According to r2SCAN on HSE06 geometries, a complex of substitutional germanium and a silicon interstitial ($\mathrm{Ge_{Si}}$–$\mathrm{Si_{i}}$) in diamond cubic elemental silicon in Fd$\bar{3}$m (charge -1, spin 1/2, about Cs symmetry, nucleus: Si with 4 Si at 2.35 to 2.47 Å and 1 Ge at 2.53 Å, 2.53 Å from the atom with the most spin, mean of 2 alike) (remark: probably depends on the cell's size; sensitive to the k-mesh) has a net spin on the atom (in its Voronoi cell) of 0.015 electrons.
At the DD-PBE0 on HSE06 geometries level, Mn on Hf's site in monoclinic HfO2 in P21/c (charge -1, spin 2, about C1 symmetry, nucleus: Hf with 7 O at 2.04 to 2.25 Å, 3.1 Å from the atom with the most spin) shows a net spin on the atom (in its Voronoi cell) of 0.003 electrons.
According to r2SCAN on HSE06 geometries, Fe on Si's site in 4H-SiC in P63mc (4H polytype, charge -2, spin 2, on the hexagonal site of Si, about Cs symmetry, nucleus: Si with 4 C at 1.81 to 1.91 Å, 3.08 Å from the atom with the most spin) (remark: sensitive to the k-mesh) has a net spin on the atom (in its Voronoi cell) of 0.014 electrons.
At the PBEsol on HSE06 geometries level, a complex of carbon on the silicon site and a nitrogen vacancy (CSi–VN) in β-trisilicon tetranitride (charge 0, spin 1/2, on the N site with 3 Si at a mean 1.73 Å, about Cs symmetry, nucleus: Si with 3 N at 1.76 to 1.79 Å, 3.34 Å from the atom with the most spin) shows a net spin on the atom (in its Voronoi cell) of 0.018 electrons.